DFT results

- Cr<sub>2</sub>GdNaO<sub>8</sub> (space group I-4m2): r2SCAN E<sub>form</sub> -2.38 eV/atom
- IrAg<sub>2</sub>CaF<sub>8</sub> (space group P2/m), Mössbauer hyperfine parameters of 193Ir: r2SCAN Ir Mössbauer shift δ (w.r.t. Ir metal) -2.02 mm/s
- strontium germanate (space group P2<sub>1</sub>2<sub>1</sub>2<sub>1</sub>): r2SCAN avg. Bader vol. (Sr) 17.6 Å^3, avg. Bader vol. (Ge) 7.8 Å^3, avg. Bader vol. (O) 16.5 Å^3
- Sm3CuGeS7 (space group P63): r2SCAN E<sub>form</sub> -1.71 eV/atom